Computed values

crystal, system, method, remark, result
"TiN (100), bare", "reaction Ru(EtCp)2 → C14H17Ru* + H* (by C-H scission, on the surface's metal atoms; Ru(EtCp)2 = bis(ethylcyclopentadienyl)ruthenium) at a full inhibitor layer of hexafluoroacetylacetone (enol) (bound by Hhfac → C5HO2F6* + ½ H2; 2.8 per nm²), 1.78 nm² cell, gas at 10 Pa", transition-state theory on rev-vdW-DF2//r²SCAN+rVV10, "not checked against measurements; from a constrained structure, not a true saddle; its electronic state is in doubt; with estimated vibrations", Arrhenius activation energy of the reaction from the adsorbed state at 250 °C 3.43 eV; log10[k(250 °C)/s⁻¹] for the adsorbed precursor state reacting -19.5; log10 of the reaction probability at 250 °C -33.9
Ge, "Zn in an interstitial position, net spin 1 μB at charge +1 and 0 μB at charge 0", DD-r²SCAN, such values missed their lab check, Franck–Condon relaxation energy in charge state +1 after a vertical transition from charge state 0 0.01 eV; mean number of phonons emitted (Huang–Rhys factor) on relaxing in charge state +1 from the charge 0 geometry 0.55; effective phonon frequency ħΩ for charge state +1 in the +1/0 configuration coordinate diagram 20 meV; Franck–Condon relaxation energy in charge state 0 after a vertical transition from charge state +1 0.01 eV; mean number of phonons emitted (Huang–Rhys factor) on relaxing in charge state 0 from the charge +1 geometry 0.54; effective phonon frequency ħΩ for charge state 0 in the +1/0 configuration coordinate diagram 20 meV
H/Si(110) (1 H on each first-layer Si), "reaction Si-H* + PH2(tBu) → Si-PH(tBu)* + H2 (PH2(tBu) = (tert-butyl)phosphine), 1.25 nm² cell", optB88-vdW//r²SCAN+rVV10, r2SCAN+rVV10 missed its lab check on barriers, reaction barrier from the adsorbed state 1.99 eV; ETS − E(separated reactants) 1.57 eV
the gas-phase reaction Pb(NMe2)3 → Pb(NMe2)2 + NMe2, -, a collision-limit estimate on PBE0-D3(BJ), not checked against measurements, log10 of the upper limit to the high-pressure-limit rate constant (s⁻¹) at 200 °C 12.2
Mn impurity in the coherent twin boundary (Σ3 [1-10](111) symmetric tilt) of FCC Cu, "substituting for Cu, 1.51 solute atoms per nm²", PBEsol + Landauer transport, the same calculation in r2SCAN missed its lab check on pure metals' clean boundaries; the solute hardly binds there; the solute's site lies off the boundary plane; what a magnetic solute adds depends strongly on the functional; may not be converged, change in specific resistance relative to the clean grain boundary 0.0775 fΩ m²; areal resistance 0.104 fΩ m²; R̄ 10.4 %; area-normalized Landauer conductance 0.9987 ×10¹⁵ S/m²
"clean (2×1)-reconstructed Si₀.₇₅Ge₀.₂₅(001) under −1.0% epitaxial strain, matched to Si", "reaction SiH2Cl2(g) → SiHCl2* + H* (dissociative adsorption) at the two atoms of one dimer (bare Ge and bare Ge), 2.36 nm² cell", transition-state theory on rev-vdW-DF2//r²SCAN+rVV10, r2SCAN+rVV10 missed its lab check on barriers; one random arrangement of the alloy, "log10 of the gas-surface reaction rate in s⁻¹ per free site at a reactant gas pressure of 1 Torr and 400 °C -0.6; log10 of the gas-surface reaction rate in s⁻¹ per free site at a reactant gas pressure of 1 Torr and 600 °C -0.1; log10 of the gas-surface reaction rate in s⁻¹ per free site at a reactant gas pressure of 1 Torr and 800 °C 0.3; log10 of the gas-surface reaction rate in s⁻¹ per free site at a reactant gas pressure of 1 Torr and 1000 °C 0.6; base-10 logarithm of the rate constant (s⁻¹) at 400 °C, with the adsorbed state as the initial state 7.3; base-10 logarithm of the rate constant (s⁻¹) at 600 °C, with the adsorbed state as the initial state 8.3"
1T-SnS₂-monolayer-supported Cu4 cluster, lowest flat-lying form, r²SCAN+rVV10, the flat form isn't level, "minimum intra-cluster Cu-Cu bond length 2.30 angstrom; d_min to surface S 2.16 angstrom; cluster charge by Bader (QTAIM) partitioning 1.04 e; ms of the cluster (Hirshfeld, net) 0.0 μB; adhesion energy of the cluster to the support, without cluster relaxation energy (positive = attractive) 5.20 eV"
beta-Si₃N₄, "nitrogen–silicon divacancy (V_{N}–V_{Si}), charge +1, spin 1, on the N site with 3 Si at a mean 1.73 Å, about C1 symmetry, nucleus: Si with 4 N at 1.69 to 1.74 Å, 1.69 Å from the atom with the most spin", r²SCAN on HSE06 geometries, -, site spin magnetisation (Voronoi-cell integration) 0.009 electrons
amorphous InGaZnO4 of low density (5.53 g/cm³), "O atom (bonded to 1 In and 3 Zn; 3.57 Å from the defect) at an O vacancy (charge +2; the missing O was bonded to 3 Ga and 1 Zn; nearest metals Ga at 2.1 Å, Zn at 2.3 Å, Ga at 2.4 Å, Ga at 2.4 Å and Ga at 3.1 Å)", r²SCAN, such values missed their lab check; a learned potential made the glass, electric quadrupole coupling constant C_Q of the O-17 nucleus -2.10 MHz; EFG asymmetry parameter η 0.18
the reaction Co(EtCp)2(g) + 2 SiH2Cl2(g) → CoSi2(s) + 2 cyclo[C(CHCH3)CHCHCHCH](g) + H2(g) + 4 HCl(g), -, ωB97M(2) with measured sublimation enthalpies and rev-vdW-DF2's formation energy of the solid, the same calculation in ωB97M-V missed its lab check, ΔHr at 298 K 4.70 eV
"clean NiSi(010) (Pnma setting, b the shortest axis)", "C atom (bonded to 3 H and Pt; C-Pt 2.11 Å) of intact adsorbed Pt(MeCp)Me3, coverage 0.89 per nm²", r²SCAN on r²SCAN+rVV10 geometries, "the thin slab distorts; the surface is metastable, as it has a lower form; partly dissociated, with a bond stretched by over 18%; at best metastable, as a reacted form is lower; a charge-transfer final state, so the main line may lie higher", atoms-in-molecules (AIM) charge on C with the core vacancy present and its charge counted -1.08 e; Bader electron gain ΔN of the adsorbate in response to core ionization (overestimates the transferred charge) 0.88
the reaction CCHCHCHCCHC* → CHCCHCHCHC* + C* on Rh(211), -, harmonic transition-state theory on rev-vdW-DF2, this method missed its lab check on barriers, "lg(k_fwd/s⁻¹) at 200 °C 0.2; lg(k_fwd/s⁻¹) at 300 °C 2.5; lg(k_fwd/s⁻¹) at 400 °C 4.1; log₁₀(k_−1/s⁻¹), reverse step, per site with θ = 1 for each reacting adsorbate, T = 300 °C -2.2"
Ga in place of one Si atom 1.9 Å below the Si-terminated PtSi(011) surface, axes b < a < c, RPBE on rescaled rev-vdW-DF2 geometries, the same calculation in rev-vdW-DF2 missed its lab check on pure metals, substitution energy E_sub with GaH₃ gas minus 3/2 H₂ as the Ga reservoir and solid Si as the Si reservoir -1.12 eV; segregation energy relative to the equivalent site 5.1 Å below the surface (negative if this site is favored) 0.23 eV
F-43m phase of InAs with Si-for-In substitution at 6.25% of the In positions (doping level 1.1×10²¹ cm⁻³), "periodic array of neutral dopants, at the undoped r2SCAN+rVV10 lattice, no spin-orbit coupling", r²SCAN, the same calculation in HSE06 missed its lab check; the sampled k-points may miss some valleys, EF relative to the VB edge 1.451 eV; blue shift of the absorption edge 1.442 eV; m*_opt (electrons) 0.266 m_e; intraband plasma frequency 2.40 eV
gaseous SnClI, name: chloroiodotin, CCSD(T)//ωB97X-D3(BJ), not checked against measurements, vertical ionisation energy (VIE) 9.39 eV; adiabatic ionisation energy 9.23 eV; adiabatic electron affinity (AEA) 1.76 eV
Ca-doped SrZrO₃ perovskite (4 Ca replacing Sr per 8 f.u.), "one quasi-random cell, stress-free, space group Pm, pseudocubic axes a ≤ b ≤ c", DFT-LDA, "not checked against measurements; the perovskite cell's tilts and polarity may come from its cation order; the cell is polar, so this may be a frozen ferroelectric's response; includes local shifts around the defects", ionic dipole moment per unit volume from formal charges 1.9 μC/cm2